bcc Na (100) grown on α-Th (111) / r2SCAN+rVV10 / work of separation: 0.728 J/m² / shortest distance across: 3.63 Å / contact potential: -0.895 eV
Sb(0001) on TiN(001) (rock salt structure) / r2SCAN+rVV10 / work of separation: 0.790 J/m² / work of adhesion (at most twice the metal's surface energy): 0.601 J/m² / contact angle: 0 degrees / spacing: 2.90 Å
hexagonal GdInO3 (11-20) grown on cubic GaAs (110) / r2SCAN+rVV10 / work of separation: 0.931 J/m² / shortest distance across: 1.89 Å / interface dipole: -0.909 eV
bcc Mo (100) grown on tetragonal Ba2SnO4 (001) / r2SCAN+rVV10 (remark: this method failed a lab check: work of separation) / work of separation: 1.11 J/m²